Crystal, Theory, Interfacial energy σ [J/m²]
LaIr5 on AlSb(001), r2SCAN, -0.71